Computed values

With DFT (r2SCAN), we obtain for Cr3C14Te6 in P-3 a ΔEf of -0.13 eV per atom.